DFT results

Formula	System	Theory	Remark	Bader charge of the reacting Ru atom at the transition state [e]	Bader charge of the reacting C atom at the transition state [e]	Bader charge of the reacting H atom at the transition state [e]
pristine Ru(0001)	reaction HfCp(NMe2)3 → C11H22HfN3* + H* (by C-H scission; HfCp(NMe2)3 = (cyclopentadienyl)tris(dimethylamido)hafnium) at a full inhibitor layer of benzotriazole (bound by benzotriazole → C6H5N3*; 1.9 per nm²), less one molecule per cell,, in-plane cell area 1.57 nm²	r2SCAN+rVV10	a spectator ligand has slipped on or left its metal	0.06	0.23	-0.06